First-principles data

We ran r²SCAN+U+rVV10 on RbIn₂TiI₆ (rubidium indium titanium iodide) [P1] and found that its nearest-neighbour bond length d(Ti–I) is 2.81 Å, its nearest-neighbour bond length d(In–I) is 3.29 Å and its nearest-neighbour bond length d(Rb–I) is 3.52 Å.

We ran r²SCAN on Cu₇Ag intermetallic [P4/mmm] and found that its Cu–Cu nearest-neighbor distance is 2.52 Å and its nearest-neighbour bond length d(Cu–Ag) is 2.59 Å.